orthorhombic tungsten diphosphide (010)
functional: DFT (r2SCAN)
remark: on (010), next to P and W
r2SCAN H2(g) dissociative chemisorption barrier: 0.14 eV
E_a(H2* dissociation, r2SCAN): 0.45 eV
r2SCAN saddle-point energy for H2 dissociation: 0.14 eV
H2 dissociated-state energy with the fragments next to each other (r2SCAN meta-GGA): 0.06 eV